DFT results

crystal  case  theory  remark  result
amorphous In-Ga-Zn-O (In:Ga:Zn = 4:1:1)  Ga atom (neighbours O at 1.83, 1.89 and 1.91 Å; H at 1.60 Å; nearest metal Zn at 2.84 Å; 1.6 Å from the defect) at interstitial H (charge -1; as H on metal; nearest metals Ga at 1.6 Å, Zn at 1.8 Å, In at 2.5 Å, Zn at 2.7 Å and Ga at 3.1 Å)  LAK on r2SCAN geometries  such values missed their lab check; a learned potential made the glass; usually not the lowest form at this charge; includes a lasting rearrangement of the glass  C_Q(⁷¹Ga) 31.4 MHz; asymmetry parameter η of the electric field gradient tensor 0.16
amorphous In-Ga-Zn-O (In:Ga:Zn = 2:3:1)  Ga atom (bonded to 4 O; 3.95 Å from the defect) at interstitial H (charge -1; as H on metal; nearest metals Zn at 1.6 Å, Ga at 1.7 Å, Ga at 3.2 Å, Ga at 3.5 Å and Zn at 3.6 Å)  HSE06 on r2SCAN geometries  such values missed their lab check; a learned potential made the glass; usually not the lowest form at this charge  C_Q(⁷¹Ga) 18.2 MHz
amorphous Ga-Zn-O with Ga:Zn = 2:1  Ga atom (bonded to 4 O at 1.84 to 1.86 Å), defect-free, quenched sample 5  r2SCAN  such values missed their lab check; a learned potential made the glass; the sign means little, as η is near 1  C_Q(⁷¹Ga) 13.2 MHz; asymmetry parameter η of the electric field gradient tensor 0.93
amorphous Ga-Zn-O with Ga:Zn = 1:2  Ga atom (with a share of the trapped electrons; neighbours O at 1.90, 1.96 and 1.97 Å; nearest metal Zn at 2.38 Å; 2.71 Å from the defect) at an O vacancy holding one H (charge -1; as H on metal; the missing O was bonded to 1 Ga and 2 Zn; nearest metals Zn at 1.3 Å, Zn at 2.0 Å, Ga at 2.7 Å, Ga at 3.2 Å and Ga at 3.4 Å)  LAK on r2SCAN geometries  such values missed their lab check; a learned potential made the glass; metals trap two of the electrons, and in HSE06 such forms are almost never as stable as charge +1; the sign means little, as η is near 1  C_Q(⁷¹Ga) -21.9 MHz; asymmetry parameter η of the electric field gradient tensor 0.94